H-passivated Si(111) (one H per top-layer Si) after substitution of Br for H at 0.9 nm⁻², recoil ejection of Br from the surface, kick along the outward normal to the Br atom, which has 1 Br-Si bond to the surface and is outermost, 1.15 nm² cell at 0 K / HSE06 on r²SCAN geometries (remark: the same calculation in r2SCAN missed its lab check on differences between elements' cohesive energies) / energy required to fully detach neutral Br without re-optimisation of any atomic positions: 3.63 eV